Simulation summary

| formula | symmetry | case | theory | remark | result |
|---|---|---|---|---|---|
| CaY6Se8 | Fm-3m, No. 225 | - | DFT-LDA | doubtful | density of states within about 0.4 eV of the Fermi level 0.415 states/eV per atom |
| Fe2Ni7 | P-31m, No. 162 | neutral missing Ni atom (V_Ni) (next to 6 Fe and 6 Ni), supercell of 27 atoms | GGA-PBEsol | - | density of states within about 0.4 eV of the Fermi level 1.164 states/eV per atom; spin polarisation near the Fermi level -54.62 %; net spin moment of the cell 28.89 μB; largest spin moment on one atom 2.693 μB |
| Sr2Pb4O4BrCl3 | P1, No. 1 | - | r2SCAN+rVV10 | - | mean electron mass 0.55 electron masses |
| Ti3TaSn2 | P-3m1, No. 164 | neutral missing Ta atom (V_Ta), supercell of 54 atoms | r²SCAN | - | mean outward shift of the defect site's first shell of neighbours -0.010 Å; largest shift of a host atom 0.051 Å |
| InGa3Al4P8 | R3m, No. 160 | neutral missing P atom (V_P) (site 8 of 8), pure-element reservoirs, 48-atom supercell | HSE | doubtful: it includes the strain energy of another functional's geometry | defect formation energy 2.5 eV |
| FeNbF6 | Fm-3m, No. 225 | substitutional Ta on the Nb site (Ta_Nb), on 1 of 4 sublattice sites | DFT-LDA | - | density of states within about 0.4 eV of the Fermi level 0.565 states/eV per atom; spin polarisation near the Fermi level -92.04 %; net spin moment of the cell 12 μB; largest spin moment on one atom 3.570 μB |
| Y2NbIr3 | P63/mmc, No. 194 | substitutional Hf on the Nb site (Hf_Nb), on 1 of 6 sublattice sites | r2SCAN+SOC | doubtful: it includes the strain energy of another functional's geometry | substitution energy -0.6 eV |
| CuSO3 | C2/m, No. 12 | neutral missing O atom (V_O) (3-fold site), pure-element reservoirs, 30-atom supercell | rVV10 | - | defect formation energy 2.2 eV |
| Y15AuO24 | R-3, No. 148 | - | HSE | - | lattice constant a 14.92 Å; lattice constant c 9.187 Å |
| ordered HgS0.5Se0.5 | I-42d, No. 122 | (110)-oriented surface, 12.7 Å thick film | HSE | - | calculated band gap 1.1 eV |
| Y6GaTe5 | C2/m | neutral Y vacancy (site 1 of 2), 36-atom cell | HSE | - | density of states within about 0.4 eV of the Fermi level 0.316 states/eV per atom |
| Zr4TaNb4V3N4 | I4mm, No. 107 | - | r²SCAN | - | density 8.049 g/cm³; mean distance to the nearest neighbour 2.266 Å; lattice constant a 4.635 Å; lattice constant c 21.63 Å; mean distance from Ta to its nearest neighbour 2.743 Å; mean distance from V to its nearest neighbour 2.234 Å |
| monoclinic ZnAs2 | - | (001)-oriented surface, 11.7 Å thick film | SCAN+rVV10 | - | ionization potential 5.2 eV |
| Mn2PtNi3 | P2/m | - | GGA-PBEsol | doubtful: it relaxed to a cell whose proportions differ from the given one's by over 8% | calculated band gap 0.0 eV |
| Hf3NbCo8 | R3m, No. 160 | neutral antisite Co on the Hf sublattice (Co_Hf) (next to 12 Co, 3 Hf and 1 Nb), supercell of 36 atoms | GGA-PBEsol | - | density of states within about 0.4 eV of the Fermi level 1.347 states/eV per atom; spin polarisation near the Fermi level -21.00 %; net spin moment of the cell 10.1 μB; largest spin moment on one atom 1.009 μB |
| BaSc4Al5 | P4/mmm, No. 123 | (110)-oriented surface, 9.8 Å thick film | rev-vdW-DF2 | doubtful: it includes the strain energy of another functional's geometry | surface energy 1.1 J/m² |